Calculated properties

formula & case & functional & remark & s-channel spin population in the atom's projector augmented-wave sphere [electrons] & atomic p spin population (PAW sphere) [electrons] \\
\hline
amorphous In-Ga-Zn oxide (In:Ga:Zn = 4:1:1) & O atom (neighbours In at 2.10 Å (which has 5 O), In at 2.12 Å (5 O), In at 2.20 Å (5 O); 5.63 Å from the defect) at an O vacancy holding one H (charge 0; as H on metal; the missing O was bonded to 2 In, 1 Ga and 1 Zn; nearest metals Zn at 2.0 Å, In at 2.3 Å, In at 2.3 Å, Ga at 2.3 Å and Ga at 3.3 Å) & HSE06 on r2SCAN geometries & a learned potential made the glass; it may ionize in a larger cell; this form is never the stable one in HSE06 & 0.008 & 0.042 \\